First-principles data

Crystal & Functional & Remark & Formation energy (reference species: CH₄(g), H₂(g)) [eV] \\
\hline
CH₃CH₂C adsorbed on the Ru(101̄1) surface & rev-vdW-DF2 & this method missed its lab check & 0.96 \\